Formula & Space group & System & Method & Remark & Result \\
\hline
hexagonal WC & P-6m2 & lanthanum replacing tungsten, 1 in 18 & r2SCAN & doubtful & substitutional energy 7.02 eV \\
Ti2VSi3 & Amm2 & (010) face, 3.7 Å film & LDA & - & electron work function 4.72 eV \\
Pt3Au2 & P-3m1 & neutral carbon interstitial defect, 35-atom cell, Au-rich & OFR2 & doubtful: it includes the strain energy of another functional's geometry & formation energy 0.71 eV \\
Hf5Nb3CN7 & Pm & neutral vacancy on the niobium sublattice (site 3 of 3), 32-atom cell & r2SCAN & - & mean outward NN displacement Δr around the defect 0.091 angstrom; maximum host-atom displacement Δr_max 0.251 angstrom \\
TiMo3Te8 & Pmm2 & - & r²SCAN+rVV10 & - & DOS near EF (about ±0.4 eV) 0.428 states/eV per atom \\
HfAl3 & Fmmm & - & r2SCAN & - & DOS near EF (about ±0.4 eV) 0.323 states/eV per atom \\
ordered MgPbTe0.5S0.5Se & P-1 & - & HSE06 & - & mean Te–neighbor distance (6 nearest neighbors) 3.004 angstrom \\
Ba4Sb3 & I-43d & cesium replacing barium, 1 in 16 & r2SCAN & - & DOS near EF (about ±0.4 eV) 0.991 states/eV per atom \\
LiCuAg2Cl4 & I-42m & - & PBEsol & - & CBM effective mass 0.32 mₑ \\
ordered Sn0.125Ge0.8125Si0.0625 & Cm & neutral vacancy on the germanium sublattice (site 11 of 13), 32-atom cell, from the pure elements & AM05 & doubtful: it includes the strain energy of another functional's geometry & formation energy 1.47 eV \\
Sn3Si6C & Imm2 & - & HSE06 & - & computed Eg 0.00 eV \\
TaWNb2Si4P4 & I4mm & - & PET-MAD-S 1.6 (machine-learned potential) & - & K0 167 GPa \\